binary-encounter-Bethe (BEB) theory on G0W0 levels//ωB97X-D3(BJ) predicts that gaseous NbI5 (name: niobium pentaiodide) (remark: not checked against measurements) has a total electron-impact ionization cross section at 10 eV of 1.15 Å², a total electron-impact ionization cross section at 12 eV of 4.74 Å², a total electron-impact ionization cross section at 15 eV of 11.8 Å², a total electron-impact ionization cross section at 20 eV of 20.3 Å², a total electron-impact ionization cross section at 30 eV of 29.5 Å² and a total electron-impact ionization cross section at 50 eV of 33.8 Å². binary-encounter-Bethe (BEB) theory on G0W0 levels//ωB97X-D3(BJ) gives gaseous Si(OH)(OEt) (name: ethoxo(hydroxo)silicon) (remark: not checked against measurements) a total electron-impact ionization cross section at 10 eV of 0.0951 Å², a total electron-impact ionization cross section at 12 eV of 0.520 Å², a total electron-impact ionization cross section at 15 eV of 1.70 Å², a total electron-impact ionization cross section at 20 eV of 4.39 Å², a total electron-impact ionization cross section at 30 eV of 8.40 Å² and a total electron-impact ionization cross section at 50 eV of 11.8 Å². binary-encounter-Bethe (BEB) theory on Hartree-Fock orbitals with an ωB97M-V threshold predicts that gaseous VO(OMe) (name: methoxooxovanadium) (remark: not checked against measurements; its ionization threshold is unsure) has a total electron-impact ionization cross section at 10 eV of 0.0992 Å² and a total electron-impact ionization cross section at 12 eV of 0.321 Å². binary-encounter-Bethe (BEB) theory on G0W0 levels//ωB97X-D3(BJ) gives gaseous Te(CF3)2 (name: bis(trifluoromethyl)tellurium) (remark: not checked against measurements) a total electron-impact ionization cross section at 10 eV of 0.0918 Å², a total electron-impact ionization cross section at 12 eV of 0.512 Å², a total electron-impact ionization cross section at 15 eV of 1.38 Å², a total electron-impact ionization cross section at 20 eV of 3.34 Å², a total electron-impact ionization cross section at 30 eV of 7.56 Å² and a total electron-impact ionization cross section at 50 eV of 11.9 Å². binary-encounter-Bethe (BEB) theory on Hartree-Fock orbitals with an ωB97M-V threshold gives gaseous MgH(vinyl) (name: hydrido(vinyl)magnesium) (remark: not checked against measurements) a total electron-impact ionization cross section at 10 eV of 0.189 Å². binary-encounter-Bethe (BEB) theory on Hartree-Fock orbitals with an ωB97M-V threshold gives gaseous AsCl2(NHtBu) (name: (tert-butylamino)dichloroarsine) (remark: not checked against measurements) a total electron-impact ionization cross section at 10 eV of 0.0966 Å². binary-encounter-Bethe (BEB) theory on G0W0 levels//ωB97X-D3(BJ) gives gaseous PMe2Ph (name: dimethyl(phenyl)phosphine) (remark: not checked against measurements) a total electron-impact ionization cross section at 10 eV of 0.625 Å², a total electron-impact ionization cross section at 12 eV of 1.85 Å², a total electron-impact ionization cross section at 15 eV of 4.53 Å², a total electron-impact ionization cross section at 20 eV of 10.0 Å², a total electron-impact ionization cross section at 30 eV of 17.8 Å² and a total electron-impact ionization cross section at 50 eV of 23.7 Å². binary-encounter-Bethe (BEB) theory on G0W0 levels//ωB97X-D3(BJ) predicts that gaseous CrI2 (name: chromium diiodide) (remark: not checked against measurements) has a total electron-impact ionization cross section at 10 eV of 0.0736 Å², a total electron-impact ionization cross section at 12 eV of 1.80 Å², a total electron-impact ionization cross section at 15 eV of 4.69 Å², a total electron-impact ionization cross section at 20 eV of 8.20 Å², a total electron-impact ionization cross section at 30 eV of 12.2 Å² and a total electron-impact ionization cross section at 50 eV of 14.5 Å². binary-encounter-Bethe (BEB) theory on G0W0 levels//ωB97X-D3(BJ) gives gaseous ZnEt(NHMe) (name: ethyl(methylamido)zinc) (remark: not checked against measurements) a total electron-impact ionization cross section at 10 eV of 0.319 Å², a total electron-impact ionization cross section at 12 eV of 0.930 Å², a total electron-impact ionization cross section at 15 eV of 2.40 Å², a total electron-impact ionization cross section at 20 eV of 5.50 Å², a total electron-impact ionization cross section at 30 eV of 10.0 Å² and a total electron-impact ionization cross section at 50 eV of 13.9 Å². binary-encounter-Bethe (BEB) theory on Hartree-Fock orbitals with an ωB97M-V threshold gives gaseous Pt(CO)2(NCMe) (name: (acetonitrile)dicarbonylplatinum) (remark: not checked against measurements) a total electron-impact ionization cross section at 10 eV of 0.151 Å², a total electron-impact ionization cross section at 12 eV of 0.690 Å², a total electron-impact ionization cross section at 15 eV of 2.01 Å², a total electron-impact ionization cross section at 20 eV of 4.80 Å², a total electron-impact ionization cross section at 30 eV of 9.99 Å² and a total electron-impact ionization cross section at 50 eV of 14.8 Å². binary-encounter-Bethe (BEB) theory on G0W0 levels//ωB97X-D3(BJ) predicts that gaseous WH2F (name: fluorodihydridotungsten) (remark: not checked against measurements) has a total electron-impact ionization cross section at 10 eV of 0.208 Å², a total electron-impact ionization cross section at 12 eV of 0.663 Å², a total electron-impact ionization cross section at 15 eV of 1.76 Å², a total electron-impact ionization cross section at 20 eV of 3.61 Å², a total electron-impact ionization cross section at 30 eV of 5.88 Å² and a total electron-impact ionization cross section at 50 eV of 7.49 Å². binary-encounter-Bethe (BEB) theory on Hartree-Fock orbitals with an ωB97M-V threshold predicts that gaseous BBr3(NHMe2) (name: tribromo(dimethylamine)boron) (remark: not checked against measurements) has a total electron-impact ionization cross section at 10 eV of 0.114 Å², a total electron-impact ionization cross section at 12 eV of 1.32 Å², a total electron-impact ionization cross section at 15 eV of 4.20 Å², a total electron-impact ionization cross section at 20 eV of 9.07 Å², a total electron-impact ionization cross section at 30 eV of 15.6 Å² and a total electron-impact ionization cross section at 50 eV of 20.6 Å². binary-encounter-Bethe (BEB) theory on G0W0 levels//ωB97X-D3(BJ) gives gaseous chd (name: 1,3-cyclohexadiene) (remark: not checked against measurements) a total electron-impact ionization cross section at 10 eV of 0.327 Å², a total electron-impact ionization cross section at 12 eV of 0.864 Å², a total electron-impact ionization cross section at 15 eV of 2.46 Å², a total electron-impact ionization cross section at 20 eV of 5.80 Å², a total electron-impact ionization cross section at 30 eV of 10.8 Å² and a total electron-impact ionization cross section at 50 eV of 14.7 Å². binary-encounter-Bethe (BEB) theory on G0W0 levels//ωB97X-D3(BJ) gives gaseous PtH2 (name: platinum dihydride) (remark: not checked against measurements) a total electron-impact ionization cross section at 10 eV of 0.209 Å², a total electron-impact ionization cross section at 12 eV of 0.981 Å², a total electron-impact ionization cross section at 15 eV of 2.30 Å², a total electron-impact ionization cross section at 20 eV of 4.31 Å², a total electron-impact ionization cross section at 30 eV of 6.66 Å² and a total electron-impact ionization cross section at 50 eV of 8.27 Å². binary-encounter-Bethe (BEB) theory on G0W0 levels//ωB97X-D3(BJ) gives gaseous PtMe3(NH2) (name: amidotrimethylplatinum) (remark: not checked against measurements) a total electron-impact ionization cross section at 10 eV of 0.484 Å², a total electron-impact ionization cross section at 12 eV of 1.58 Å², a total electron-impact ionization cross section at 15 eV of 3.99 Å², a total electron-impact ionization cross section at 20 eV of 8.75 Å², a total electron-impact ionization cross section at 30 eV of 15.1 Å² and a total electron-impact ionization cross section at 50 eV of 19.9 Å². binary-encounter-Bethe (BEB) theory on G0W0 levels//ωB97X-D3(BJ) gives gaseous GeH2F (name: fluorogermyl radical) (remark: not checked against measurements) a total electron-impact ionization cross section at 10 eV of 0.0550 Å², a total electron-impact ionization cross section at 12 eV of 0.253 Å², a total electron-impact ionization cross section at 15 eV of 0.689 Å², a total electron-impact ionization cross section at 20 eV of 1.82 Å², a total electron-impact ionization cross section at 30 eV of 3.51 Å² and a total electron-impact ionization cross section at 50 eV of 4.87 Å².